Computed values

Q: What does AM05 give for In4AsPSb2 (Pc, no. 7) ((2,2) superlattice)?
A: The calculated band gap Eg is 0.0 eV.

Q: What does MS2 give for a freestanding sheet of MoTe2?
A: The electron affinity (EA) is 3.9 eV.

Q: What does SCAN give for a freestanding sheet of CdCl2 (two monolayers in the same orientation, chlorine above cadmium)?
A: The electron affinity (EA) is 4.1 eV.

Q: What does PBEsol give for In3GaAs2P2 (Pm, no. 6) ((2,2) superlattice)?
A: The crystallographic density Dx is 5.121 g/cm3, the mean nearest-neighbour (NN) spacing is 2.500 Å, the unit-cell edge length a is 7.192 Å, the lattice parameter b is 4.155 Å, the length of lattice vector c is 13.80 Å and the cell angle beta (conventional cell) is 100.1 deg.